Within HSE06 on r2SCAN geometries, InP (F-43m) with Y on 6.25% of the In sites (1.2×10²¹ cm⁻³) (periodic array of neutral dopants, at the undoped r2SCAN+rVV10 lattice, no spin-orbit coupling) (remark: not checked against measurements) is found to have a mean energy of the second-lowest Y d level in the conduction band (above the valence band edge) of 4.78 eV, a bottom of the second-lowest Y d level in the conduction band (above the valence band edge) of 4.70 eV, a top of the second-lowest Y d level in the conduction band (above the valence band edge) of 4.92 eV, a filling of the second-lowest Y d level in the conduction band of 0.0 % and a share on Y of the second-lowest Y d level in the conduction band of 34 %.